Simulation summary

Calculations on Al2B2P3As (#156) with N12 (remark: doubtful: the gap is so narrow that the bands may be crossed or inverted) yield a theoretical band gap of 0.14 eV.